Simulation summary

Task: estimate the PET-OMat-S (machine-learned potential) result for Co7Mo3W2Nb (R3m).
Answer: wavenumber of the lowest-lying optical phonon at the Brillouin zone centre (negative if imaginary) 78.35 1/cm

Task: estimate the PET-OMat-S (machine-learned potential) result for Pd2Nb3Ti3 (R32).
Answer: wavenumber of the lowest-lying optical phonon at the Brillouin zone centre (negative if imaginary) 109.4 1/cm

Q: What does DFT-PBEsol give for La6LuSe8 (Fm-3m)?
A: The wavenumber of the lowest-lying optical phonon at the Brillouin zone centre (negative if imaginary) is 63.67 1/cm.

Q: What does MACE-MPA-0+D3(BJ) (machine-learned potential) give for C5H9NSe3S (P1)?
A: The wavenumber of the lowest-lying optical phonon at the Brillouin zone centre (negative if imaginary) is 25.34 1/cm.

Task: estimate the PET-MAD-S 1.6+D3(BJ) (machine-learned potential) result for ScAlBr6 (Fm-3m).
Answer: wavenumber of the lowest-lying optical phonon at the Brillouin zone centre (negative if imaginary) -53.31 1/cm

Q: What does DFT-HSE06 give for Al5Co4Ta (P4/mmm)?
A: The wavenumber of the lowest-lying optical phonon at the Brillouin zone centre (negative if imaginary) is 78.32 1/cm.

Task: estimate the MACE-MPA-0 (machine-learned potential) result for SnHf2O (Cc).
Answer: wavenumber of the lowest-lying optical phonon at the Brillouin zone centre (negative if imaginary) 36.94 1/cm

Q: What does PET-OMAD-S (machine-learned potential) give for CuAuLaCa (F-43m)?
A: The wavenumber of the lowest-lying optical phonon at the Brillouin zone centre (negative if imaginary) is 63.67 1/cm.

Q: What does DFT-PBEsol give for Fe3UB2 (P6/mmm)?
A: The wavenumber of the lowest-lying optical phonon at the Brillouin zone centre (negative if imaginary) is 24.82 1/cm.

Task: estimate the PET-OMat-S (machine-learned potential) result for Al7Cu2Pt5 (Cmmm).
Answer: wavenumber of the lowest-lying optical phonon at the Brillouin zone centre (negative if imaginary) 26.12 1/cm

Q: What does PET-OMat-S (machine-learned potential) give for FeSc4 (I4/m)?
A: The wavenumber of the lowest-lying optical phonon at the Brillouin zone centre (negative if imaginary) is 89.83 1/cm.

Task: estimate the MACE-MPA-0 (machine-learned potential) result for U2Ta (I4/mmm).
Answer: wavenumber of the lowest-lying optical phonon at the Brillouin zone centre (negative if imaginary) -47.40 1/cm

Q: What does DFT-PBEsol give for TiZr4C4 (I4/m)?
A: The wavenumber of the lowest-lying optical phonon at the Brillouin zone centre (negative if imaginary) is 212.5 1/cm.

Q: What does DFT-r2SCAN give for B2 MoW ((001) plane strained biaxially by +2%, remaining dimensions unchanged)?
A: The wavenumber of the lowest-lying optical phonon at the Brillouin zone centre (negative if imaginary) is 168.5 1/cm.

Q: What does MACE-MPA-0 (machine-learned potential) give for Ni3ZrSr2Sb4 (P-4m2)?
A: The wavenumber of the lowest-lying optical phonon at the Brillouin zone centre (negative if imaginary) is 22.35 1/cm.

Q: What does DFT-PBEsol give for Pt3Zr3Ge2Si (P-62m)?
A: The wavenumber of the lowest-lying optical phonon at the Brillouin zone centre (negative if imaginary) is 46.34 1/cm.